DFT results

PBEsol predicts that the (010) surface of CoCuGeSi (Pmc21) (5.7 Å film) has a specific surface energy of 1.7 J m⁻².